Calculated properties

crystal	symmetry	case	method	remark	result
WTi	Fd-3m	-	HSE06 hybrid DFT	-	density of states within about 0.2 eV of the Fermi level 1.036 states/eV per atom
Zr2SnN	R-3m	-	HSE06 hybrid DFT	without LO-TO splitting	highest zone-center phonon 533 cm⁻¹
B2Al5As4Sb3	R3m	-	DFT-LDA	-	formation energy -0.03 eV per atom
TiP-type zirconium monoarsenide	-	[11-20], [0001] shear strain component = +1.8%	rev-vdW-DF2	-	density of states within about 0.2 eV of the Fermi level 0.321 states/eV per atom; energy relative to the unstrained cell 2.377 meV/atom; shear stress 2.078 GPa
ZrTiLiIn	P4mm	-	WC	-	density of states within about 0.2 eV of the Fermi level 0.541 states/eV per atom
FePdCu2	P4mm	+2% uniaxial strain along [100], other dimensions held	EAM (force field)	-	energy relative to the unstrained cell 2.689 meV/atom; uniaxial stress, positive in tension 3.311 GPa
SrNiF6	R-3m	ε_biax = -4.5% in the (11-20) plane	r2SCAN meta-GGA	doubtful: two programs disagree under PBEsol	energy relative to the unstrained cell 24.69 meV/atom
Ag2SnTe3	Cmc21	-	DFT (PBEsol)	without LO-TO splitting	highest zone-center phonon 188 cm⁻¹
LiBaSrCuO4	Pmmm	-	HSEsol	-	longitudinal speed of sound in a polycrystal 5.482 km/s; transverse speed of sound in a polycrystal 2.917 km/s; elastic Debye temperature 405.7 K
cuprous phosphate	P-3m1	-	SG4	-	electron effective mass 0.81 electron masses
BaPd2Pt2Ag	Imm2	-	SevenNet-0 (machine-learned potential)	without LO-TO splitting	highest zone-center phonon 202 cm⁻¹
In4Al2P3Sb3	P3m1	-0.8% uniaxial strain along [11-20]	r2SCAN+D3(BJ)	-	theoretical band gap 0.00 eV
Ag2ZnO2	Ibam	-	DFT (PBEsol)	doubtful	mean electronic relative permittivity 5.899; long-wavelength refractive index (mean over directions) 2.429
MnFe3	Pm-3m	-	r2SCAN meta-GGA	doubtful	density 9.196 g/cm³; mean distance to the nearest neighbour 2.422 Å; lattice constant a 3.425 Å; mean distance from Fe to its 12 nearest neighbours 2.422 Å; mean distance from Mn to its 12 nearest neighbours 2.422 Å
ordered SrBr0.5Cl1.5	P-4m2	-	DFT (PBEsol)	-	longitudinal speed of sound in a polycrystal 3.912 km/s; transverse speed of sound in a polycrystal 1.907 km/s; elastic Debye temperature 208.0 K
SrZnSi2N4	I-4	-	MS1	-	theoretical band gap 2.12 eV